{"formula": "monoclinic ScHfTa2C4", "sg": "P2/m", "xc": "r2SCAN meta-GGA", "imaginary part of the interband dielectric function at 3 eV": 12, "imaginary part of the interband dielectric function at 5 eV": 13}
{"formula": "monoclinic Y2IrGa", "sg": "P2_1/m", "xc": "r2SCAN meta-GGA", "imaginary part of the interband dielectric function at 3 eV": 10, "imaginary part of the interband dielectric function at 5 eV": 6.5}
{"formula": "tetragonal CaRuPtGe2", "sg": "I-4m2", "xc": "r2SCAN meta-GGA", "imaginary part of the interband dielectric function at 0.5 eV": 14, "imaginary part of the interband dielectric function at 0.75 eV": 23, "imaginary part of the interband dielectric function at 1 eV": 19, "imaginary part of the interband dielectric function at 1.25 eV": 16, "imaginary part of the interband dielectric function at 1.5 eV": 20, "imaginary part of the interband dielectric function at 2 eV": 16}
{"formula": "tetragonal La2Pd3PtSb4", "sg": "P-4m2", "xc": "r2SCAN meta-GGA", "imaginary part of the interband dielectric function at 3 eV": 10, "imaginary part of the interband dielectric function at 5 eV": 7.9}
{"formula": "Zr4FePt", "sg": "I422", "xc": "r2SCAN meta-GGA", "imaginary part of the interband dielectric function at 0.5 eV": 121, "imaginary part of the interband dielectric function at 0.75 eV": 73, "imaginary part of the interband dielectric function at 1 eV": 56, "imaginary part of the interband dielectric function at 1.25 eV": 43, "imaginary part of the interband dielectric function at 1.5 eV": 30, "imaginary part of the interband dielectric function at 2 eV": 22}
{"formula": "tetragonal Ir2ZrGa", "sg": "I4/mmm", "xc": "r2SCAN meta-GGA", "imaginary part of the interband dielectric function at 0.5 eV": 1.6, "imaginary part of the interband dielectric function at 0.75 eV": 3.5, "imaginary part of the interband dielectric function at 1 eV": 4.7, "imaginary part of the interband dielectric function at 1.25 eV": 8.2, "imaginary part of the interband dielectric function at 1.5 eV": 11, "imaginary part of the interband dielectric function at 2 eV": 15}
{"formula": "Rh4Zn2InGa", "sg": "P4/mmm", "xc": "r2SCAN meta-GGA", "imaginary part of the interband dielectric function at 3 eV": 11, "imaginary part of the interband dielectric function at 5 eV": 3.8}
{"formula": "cubic VCr2Mn", "sg": "F-43m", "xc": "r2SCAN meta-GGA", "imaginary part of the interband dielectric function at 3 eV": 19, "imaginary part of the interband dielectric function at 5 eV": 11}
{"formula": "trigonal Ca2CuZn6", "sg": "P-3m1", "xc": "r2SCAN meta-GGA", "imaginary part of the interband dielectric function at 0.5 eV": 121, "imaginary part of the interband dielectric function at 0.75 eV": 74, "imaginary part of the interband dielectric function at 1 eV": 49, "imaginary part of the interband dielectric function at 1.25 eV": 40, "imaginary part of the interband dielectric function at 1.5 eV": 28, "imaginary part of the interband dielectric function at 2 eV": 12}
{"formula": "Mg5Ag4Al4", "sg": "I4/m", "xc": "r2SCAN meta-GGA", "imaginary part of the interband dielectric function at 0.5 eV": 162, "imaginary part of the interband dielectric function at 0.75 eV": 98, "imaginary part of the interband dielectric function at 1 eV": 55, "imaginary part of the interband dielectric function at 1.25 eV": 36, "imaginary part of the interband dielectric function at 1.5 eV": 30, "imaginary part of the interband dielectric function at 2 eV": 21}
{"formula": "MnRh3H4", "sg": "Pm-3m", "xc": "r2SCAN meta-GGA", "imaginary part of the interband dielectric function at 0.5 eV": 19, "imaginary part of the interband dielectric function at 0.75 eV": 28, "imaginary part of the interband dielectric function at 1 eV": 38, "imaginary part of the interband dielectric function at 1.25 eV": 33, "imaginary part of the interband dielectric function at 1.5 eV": 24, "imaginary part of the interband dielectric function at 2 eV": 26}
{"formula": "rhombohedral La2Pd6Ge", "sg": "R-3m", "xc": "r2SCAN meta-GGA", "imaginary part of the interband dielectric function at 0.5 eV": 65, "imaginary part of the interband dielectric function at 0.75 eV": 26, "imaginary part of the interband dielectric function at 1 eV": 21, "imaginary part of the interband dielectric function at 1.25 eV": 15, "imaginary part of the interband dielectric function at 1.5 eV": 14, "imaginary part of the interband dielectric function at 2 eV": 17}
{"formula": "orthorhombic CaNiZn2", "sg": "Cmcm", "xc": "r2SCAN meta-GGA", "imaginary part of the interband dielectric function at 0.5 eV": 70, "imaginary part of the interband dielectric function at 0.75 eV": 40, "imaginary part of the interband dielectric function at 1 eV": 37, "imaginary part of the interband dielectric function at 1.25 eV": 22, "imaginary part of the interband dielectric function at 1.5 eV": 19, "imaginary part of the interband dielectric function at 2 eV": 13}
{"formula": "hexagonal Y3NiHg2In3", "sg": "P-62m", "xc": "r2SCAN meta-GGA", "imaginary part of the interband dielectric function at 3 eV": 19, "imaginary part of the interband dielectric function at 5 eV": 7.6}
{"formula": "orthorhombic Ni3Si", "sg": "Pmmn", "xc": "r2SCAN meta-GGA", "imaginary part of the interband dielectric function at 0.5 eV": 78, "imaginary part of the interband dielectric function at 0.75 eV": 50, "imaginary part of the interband dielectric function at 1 eV": 32, "imaginary part of the interband dielectric function at 1.25 eV": 29, "imaginary part of the interband dielectric function at 1.5 eV": 26, "imaginary part of the interband dielectric function at 2 eV": 18}
{"formula": "Gd5Ga3", "sg": "P4/ncc", "xc": "r2SCAN meta-GGA", "imaginary part of the interband dielectric function at 3 eV": 9.7, "imaginary part of the interband dielectric function at 5 eV": 7.3}
{"formula": "rhombohedral PtCu2Sn4", "sg": "R-3m", "xc": "r2SCAN meta-GGA", "imaginary part of the interband dielectric function at 3 eV": 13, "imaginary part of the interband dielectric function at 5 eV": 5.9}
{"formula": "orthorhombic TiCu5", "sg": "Cmmm", "xc": "r2SCAN meta-GGA", "imaginary part of the interband dielectric function at 0.5 eV": 67, "imaginary part of the interband dielectric function at 0.75 eV": 39, "imaginary part of the interband dielectric function at 1 eV": 27, "imaginary part of the interband dielectric function at 1.25 eV": 20, "imaginary part of the interband dielectric function at 1.5 eV": 16, "imaginary part of the interband dielectric function at 2 eV": 21}
{"formula": "trigonal Mo2Zn9Ga3", "sg": "P-3m1", "xc": "r2SCAN meta-GGA", "imaginary part of the interband dielectric function at 3 eV": 24, "imaginary part of the interband dielectric function at 5 eV": 12}
{"formula": "monoclinic Lu3Be2Si4", "sg": "C2/m", "xc": "r2SCAN meta-GGA", "imaginary part of the interband dielectric function at 0.5 eV": 19, "imaginary part of the interband dielectric function at 0.75 eV": 11, "imaginary part of the interband dielectric function at 1 eV": 15, "imaginary part of the interband dielectric function at 1.25 eV": 19, "imaginary part of the interband dielectric function at 1.5 eV": 22, "imaginary part of the interband dielectric function at 2 eV": 24}
{"formula": "Mg54Ag17", "sg": "Immm", "xc": "r2SCAN meta-GGA", "imaginary part of the interband dielectric function at 3 eV": 4.7, "imaginary part of the interband dielectric function at 5 eV": 1.0}
{"formula": "orthorhombic CaCuIn4", "sg": "Cmcm", "xc": "r2SCAN meta-GGA", "imaginary part of the interband dielectric function at 0.5 eV": 109, "imaginary part of the interband dielectric function at 0.75 eV": 69, "imaginary part of the interband dielectric function at 1 eV": 53, "imaginary part of the interband dielectric function at 1.25 eV": 47, "imaginary part of the interband dielectric function at 1.5 eV": 46, "imaginary part of the interband dielectric function at 2 eV": 24}
{"formula": "orthorhombic Ba2Au5Zn5", "sg": "Pmmm", "xc": "r2SCAN meta-GGA", "imaginary part of the interband dielectric function at 3 eV": 5.2, "imaginary part of the interband dielectric function at 5 eV": 5.5}
{"formula": "orthorhombic HfRhGa4", "sg": "Cmcm", "xc": "r2SCAN meta-GGA", "imaginary part of the interband dielectric function at 0.5 eV": 52, "imaginary part of the interband dielectric function at 0.75 eV": 46, "imaginary part of the interband dielectric function at 1 eV": 34, "imaginary part of the interband dielectric function at 1.25 eV": 31, "imaginary part of the interband dielectric function at 1.5 eV": 31, "imaginary part of the interband dielectric function at 2 eV": 28}